Compound, Space group, Functional, Unscreened Drude plasma energy [eV], Minimum unscreened plasma energy over polarizations [eV], Energy of the lowest plasmon mode [eV], Q_LSP (−ε′/ε″) at 633 nm, Percentage of solar radiation absorbed by an opaque slab [%], Fraction of daylight transmitted by a 10-nm-thick film [%]
Sn4CuPd3Ba2, "P-4m2, #115", r²SCAN, 4.30, 3.01, 11.37, 0.76, 38, 43